formula & symmetry & functional & net spin moment [Bohr magnetons per atom] \\
\hline
Br6 Fr1 Np1 & R-3m & r2SCAN+rVV10 & 0.00 \\